First-principles data

| crystal | case | theory | remark | result |
|---|---|---|---|---|
| Ni(CO)₄ adsorbed on the Al-terminated NiAl(100) surface | - | optB88-vdW//rev-vdW-DF2 | the same calculation in rev-vdW-DF2 missed its lab check; some starts fell apart, so it may be short-lived | ΔE_ads (negative for stable adsorption) -2.21 eV; formation energy relative to Ni(s), CH₄(g), H₂O(g) and H₂(g) 5.56 eV |
| CH3COOH/NiO(100) (clean surface) | intact molecule, surface coverage 0.73 nm^-2 | HSE06-D3//r2SCAN+rVV10 | not checked against measurements; no Hubbard U; at best metastable, as a reacted form is lower in r2SCAN+rVV10 | binding energy to the surface (negative if bound) -1.17 eV |
| SF₆ adsorbate on Si(111) with a complete Si–Cl termination layer | intact molecule, surface coverage 0.87 nm^-2 | r2SCAN+rVV10 | not checked against measurements | binding energy to the surface (negative if bound) -0.19 eV |
| HCHO(ads) on F-precovered Mo(110) with an F areal density of 10.7 × 10^14 cm⁻² | slab cell with a surface area of 1.12 nm² | rev-vdW-DF2 | this method missed its lab check on clean surfaces; the layer rearranges into a higher form than its reference, and a lower one may exist; the layer has a lower arrangement that the search missed | ΔE_ads (negative for stable adsorption) -2.07 eV; ΔE_ads relative to the clean surface (positive = weaker adsorption) 0.32 eV |
| Sc(Me-amd)3 adsorbed on Al/Sc-terminated Al3Sc(111) precovered with 2.0 Me-amd per nm² | 2.03 nm² cell, Me-amd: N,N'-dimethylacetamidinate | r2SCAN+rVV10//rev-vdW-DF2 | the same calculation in rev-vdW-DF2 missed its lab check on clean surfaces | ΔE_ads (negative for stable adsorption) -0.84 eV |
| Ru(CO)₄ adsorbed on the Al-terminated (100) face of RuAl after preadsorption of 5.6 CH₃ species per nm² | slab cell with a surface area of 1.07 nm² | r2SCAN+rVV10//rev-vdW-DF2 | the same calculation in rev-vdW-DF2 missed its lab check on clean surfaces; the layer rearranges into a higher form than its reference, and a lower one may exist | ΔE_ads (negative for stable adsorption) -2.13 eV |
| MoO₂Cl₂* on Si-terminated Mo₃Si(110) precovered with 17.7 Si*/nm² | slab cell with a surface area of 1.35 nm² | optB88-vdW//rev-vdW-DF2 | the same calculation in rev-vdW-DF2 missed its lab check on clean surfaces; the surface itself rearranges; the layer rearranges into a higher form than its reference, and a lower one may exist; an adsorbed state may be short-lived; the search may have missed a lower arrangement of the layer | ΔE_ads (negative for stable adsorption) -2.50 eV |
| SiBr₃N(CH₃)₂ adsorbed on Si-terminated ZrSi₂(021) (axes c < a < b) | - | r2SCAN+rVV10//rev-vdW-DF2 | the same calculation in rev-vdW-DF2 missed its lab check | ΔE_ads (negative for stable adsorption) -0.79 eV; ΔE_form against gas-phase CH₄, NH₃, SiH₄, HBr and H₂ -1.64 eV |
| CF₄(ads) on clean Ti(0001) | intact molecule, surface coverage 0.84 nm^-2 | rev-vdW-DF2 | the same calculation in r2SCAN+rVV10 missed its lab check; the program warned about an electronic state | binding energy to the surface (negative if bound) -0.12 eV |
| CO adsorbed on Ru/Si-terminated CsCl-type RuSi(110) precovered with 8.2 SiCl per nm² | 0.97 nm² cell | optB88-vdW//rev-vdW-DF2 | the same calculation in rev-vdW-DF2 missed its lab check on clean surfaces; the layer rearranges into a lower form than its reference; the search may have missed a lower arrangement of the layer; the layer is metastable | ΔE_ads (negative for stable adsorption) -0.77 eV; ΔE_ads relative to the clean surface (positive = weaker adsorption) 0.95 eV |
| BCl3 adsorbed on a free monolayer of MoSe2 | coverage 0.66 per nm², intact | ωB97M-V//r2SCAN+rVV10 | not checked against measurements | binding energy to the surface (negative if bound) -0.44 eV |
| TaCl5 adsorbed on Al-terminated Al3Ta(110) precovered with 4.3 I per nm² | 1.4 nm² cell | r2SCAN+rVV10//rev-vdW-DF2 | the same calculation in rev-vdW-DF2 missed its lab check on clean surfaces | ΔE_ads (negative for stable adsorption) -0.78 eV |
| CH3COOH/InAs(110) (clean surface) | intact molecule, surface coverage 0.64 nm^-2 | HSE06-D3//r2SCAN+rVV10 | the same calculation in r2SCAN+rVV10 missed its lab check | binding energy to the surface (negative if bound) -1.02 eV |
| HCHO(ads) on Cl-precovered Ru(0001) with an Cl areal density of 5.9 × 10^14 cm⁻² | slab cell with a surface area of 1.02 nm² | RPBE//rev-vdW-DF2 | the same calculation in rev-vdW-DF2 missed its lab check on clean surfaces | ΔE_ads (negative for stable adsorption) 0.03 eV; ΔE_ads relative to the clean surface (positive = weaker adsorption) 0.62 eV |
| Ni(EtCp)2 adsorbed on Ni/Si-terminated NiSi(111) precovered with 3.9 I per nm² | slab cell with a surface area of 1.54 nm² | r2SCAN+rVV10//rev-vdW-DF2 | the same calculation in rev-vdW-DF2 missed its lab check on clean surfaces | ΔE_ads (negative for stable adsorption) -1.62 eV; ΔE_ads relative to the clean surface (positive = weaker adsorption) 0.41 eV |
| W(CO)₆ on W(110) precovered with 0.5 ML O in threefold hollow sites, (2×1) cell | intact molecule, surface coverage 0.88 nm^-2 | r2SCAN+rVV10 | not checked against measurements; at best metastable, as a reacted form is lower in r2SCAN+rVV10 | binding energy to the surface (negative if bound) -1.08 eV |